r²SCAN on r²SCAN+rVV10 geometries run on Ru(0001) slab with an ordered (2×2) overlayer of O adatoms in threefold hcp positions (¼ monolayer), surface Ru atom (bonded to 9 Ru, and to O and C of the adsorbate; 1.2 Å below the adsorbate-free surface's top heavy atom; one of 2 alike) beside intact adsorbed RuCpEt(CO)2, coverage 0.99 per nm² (remark: at best metastable, as a reacted form is lower) finished: net Bader charge of the ruthenium atom in the ground state = 0.19 e, net Bader charge of the core-ionized ruthenium atom, core-hole charge included = -0.12 e
ωB97X-D3(BJ) run on gaseous W(CO)2(NO)⁺, singlet, cation of: dicarbonyl(nitrosyl)tungsten finished: E_ZPE = 0.698 eV, lowest harmonic vibrational wavenumber = 92 cm-1, highest harmonic vibrational frequency = 2223 cm-1